DFT results

HSE06 hybrid DFT run on Na2CuSb (#216) finished: net magnetic moment = 0.00 μB/atom
r²SCAN+rVV10 run on TiOsP (#189) finished: net magnetic moment = 0.00 μB/atom
r²SCAN+rVV10 run on Li3WO3F3 (I4/mmm) finished: net magnetic moment = 0.00 μB/atom
DFT (PBEsol) run on ThIr2B2 (#70) finished: net magnetic moment = 0.00 μB/atom